Calculated properties

At the level of a mean-field microkinetic model on optB88-vdW//rev-vdW-DF2 (worse than guessing on published processes), thermal ALD of Ru on Ru(10-11) from Ru(EtCp)(dmpd), then O2 (doses: 10 Pa for 2 s then 100 Pa for 10 s, with 5 s purges, dmpd: 2,4-dimethylpentadienyl) (remark: this model missed its lab check; the model has no sink for the precursor's carbon, so any that stays limits growth; saturation is unsure, as dense layers rebuild the surface; no growth of Ru, with solid RuO2 favoured; that may be false, as this functional puts deposition too far uphill) shows a net Ru growth per cycle at 100 °C of 0.00 atoms/nm².
According to ωB97M-V/C-PCM//B3LYP-D4, the reaction of the OH⁻ anion with InCl2(H2O)–NHIn(OH)2(H2O) (model compound for InN) that cleaves the In–N linkage in water (hydrolysis in 1 M etchant with 3 extra explicit solvent waters) (remark: this method missed its lab check; the change with temperature is unreliable; the metal has fewer neighbors than in many solids, so may react far more easily than its film; the metal may hold too few waters; ωB97M-V's barriers on metals are below measured ones; forms with a further bridge, which can be much lower, were left out) has a log10 of the Eyring rate constant per bond (s⁻¹) at 80 °C and 1 M etchant of 4.0.
At the rev-vdW-DF2 level, AlH(CH3) adsorbed on the mixed aluminum/scandium-terminated (111) face of Al3Sc already covered with 4.3 N(CH3)2 species per square nanometer (surface cell area 1.16 nm²) (remark: the layer rearranges into a higher form than its reference, and a lower one may exist) shows a shortest bond from adsorbate Al to surface Al of 3.15 Å, a smallest bond length between Al of the adsorbate and Sc of the surface of 3.31 Å, a smallest bond length between H of the adsorbate and Sc of the surface of 2.04 Å, an Al–C bond distance in the adsorbate of 1.98 Å, a C–H bond distance in the adsorbate of 1.10 Å and an Al–H bond distance in the adsorbate of 1.65 Å.
At the r2SCAN on HSE06 geometries level, C on O's site next to Y on Al's site in alpha-Al2O3 (R-3c) (charge +1, spin 1/2, about C1 symmetry, nucleus: Y with 6 O at 2.06 to 3.06 Å and 1 C at 2.49 Å, part of the defect, 2.49 Å from the atom with the most spin) (remark: a lower, rearranged state exists) shows a net unpaired spin inside the atomic Voronoi polyhedron of 0.041 electrons.
At the DFT (r2SCAN) level, Zr_Ti in a-Ti35Al15N50 (mean of the per-site values) (remark: not checked against measurements; a learned potential made the glass; some hops don't start from their lowest state; only 2 sites gave a value; sites were chosen for an easy hop of the host's atom) shows an energy gained on bringing a Ti vacancy from far away to a neighbouring site of 0.16 eV and a vacancy-hop activation energy relative to Ti self-diffusion (migration barrier difference minus binding energy) of -0.49 eV.
According to PBEsol on r2SCAN+rVV10 geometries, a freestanding (110)-oriented rutile GeO2 (P42/mnm) film 6 cation layers thick (2×1 cell, bare, 2 Sc on Ge sites and 1 O vacancy per 36 Å² cell, dopants in the middle layers) (remark: not checked against measurements) has a solution energy (taking up bixbyite Sc2O3 and giving off rutile GeO2) of 1.438 eV per Sc and a magnitude of the doping-induced change in the vacuum-level step of 0.66 eV.
At the r2SCAN-D4//ωB97X-D3(BJ) level, gaseous Mo(N(CH3)2)3(CH3) (remark: a ground state's spin is unsure) shows a ΔE(singlet → triplet) of -7.7 kJ/mol.
According to PBEsol ΔSCF on r2SCAN+rVV10 geometries, a Ti atom (in C4H13N2OTi; bonded to O and 2 N, and to 2 O of the surface) of the adsorbed product of the step O-Ti(NMe2)3* + H2O → O-Ti(NMe2)2(OH)* + HNMe2 (earlier: Ti(NMe2)4 binds at O-H and loses NMe2 as HNMe2) on hydroxylated h-La2O3(0001) with 10.0 OH nm⁻² (adsorption density 0.83 nm⁻²) (remark: not checked against measurements; one of several forms of this termination; the surface is metastable, as it has a lower form; the product may have lower forms; a little less sure, as it converged slowly; less sure for a transition metal in a compound) has a core-level Ti 2p3/2 binding-energy shift (relative to Ti bonded to 4 N in gaseous Ti(NMe2)4) of -0.73 eV.
At the optB86b-vdW on r2SCAN geometries level, vacancy-mediated Bi diffusion in Al1 C1 Ta2 (P6_3/mmc, No. 194) (substitutional on the Al site, paired with V_Al) (remark: not checked against measurements; activation energies built on it missed their lab check) shows an in-plane migration barrier, (001) plane of 0.68 eV and an E_saddle,max (solute hops) − E_min (solute–vacancy pair) of 0.47 eV.
At the DFT (LDA) level, HfO2 in the tetragonal P42/nmc phase with 6.25% calcium and 12.5% niobium substitution on the cation sublattice (σ = 0, single SQS configuration, Hf26Nb4Ca2O64) (remark: the same calculation in r2SCAN+rVV10 missed its lab check; the tetragonal cell is distorted, and is tetragonal only on average; the cell is held, and may deform if free) shows a direction-averaged clamped-strain static permittivity of 43.0, a smallest principal component of the clamped static dielectric tensor of 22.2, an intermediate principal static dielectric constant at constant strain of 46.8 and a greatest principal value of the static relative permittivity tensor at zero strain change of 59.9.
At the dielectric-dependent r2SCAN hybrid on r2SCAN geometries level, F on C's site at the Si core of the Frank partial of vacancy type in silicon carbide (P6_3mc, No. 186) (4H polytype, b = 1/4[0001], ξ along ⟨11-20⟩, faulted (0001) plane, lowest-energy core among those searched, 12.3 Å line length per defect) (remark: the same calculation in r2SCAN missed its lab check in Si) shows a binding energy to the dislocation (positive = attractive) for a mid-gap Fermi level, charge state 0 at the core and +1 in the bulk of 2.80 eV.
At the ωB97X-D3(BJ) level, gaseous RhH2(OH)(PF3)3 (remark: a species has a lower, rearranged form) shows a molecular dipole moment of 1.78 D.